DFT results

## Y4MgH6 [I4/mmm, #139], species: Mg, start: crystal
DFT (r2SCAN) results
remark: the crystal is unstable
energy change ΔE on giving off solid Mg: 0.14 eV per atom